Crystal  Space group  Case  Method  Result
SrMnGe(100) slab  P4/nmm, #129  9.9-Å-thick slab  GGA-PBEsol  D(E) averaged from about 0.2 eV below to about 0.2 eV above EF 0.655 states/eV per atom; spin polarization near the Fermi level -19.07 %; maximum site-projected spin moment 2.509 μB
HfTa2Ge2(101) slab  P4/mbm, #127  12.5-Å-thick slab  r²SCAN  D(E) averaged from about 0.2 eV below to about 0.2 eV above EF 0.411 states/eV per atom
La6GaSn2(10-10) slab  P-62m, #189  21.2-Å-thick slab  AM05  D(E) averaged from about 0.2 eV below to about 0.2 eV above EF 1.286 states/eV per atom
ZrB2  -  thin film exposing the (10-11) face, around 13 Å in thickness  v2-sregTM  D(E) averaged from about 0.2 eV below to about 0.2 eV above EF 0.213 states/eV per atom